DFT results

[r2SCAN] Ba2O8Sr4Ti in I4/mmm, tetragonal (remark: doubtful: the cell and its end members may not have kept one structure): energy of mixing from Sr6TiO8 and Ba6TiO8 in the Fm-3m structure = 33.33 meV/atom